- Na2LiSc6Nb3N12 in Fmm2: DFT (r2SCAN) formation energy referenced to the Fmm2 phases of LiSc2NbN4 and NaSc2NbN4 0.258 meV/atom